Calculated properties

crystal  space group  functional  calculated band gap [eV]
LiBr₃·2H₂O  P1  HSE  3.4
bismuth chloride (BiCl₃)  P-3  HSE  4.6
molybdenum dichloride dioxide (MoO₂Cl₂)  Cc  HSE  3.2
TaSr₂N₃  Cmc2₁  G0W0 with spin-orbit coupling  2.3
potassium hexafluorovanadate(V) (KVF₆)  R-3  HSE  5.0
Zn3WO6  R3  an optimally tuned hybrid with spin-orbit coupling  4.7
MoLi₄O₅  P-1  r²SCAN  3.1
AlCuI₄  I-4  HSE  3.8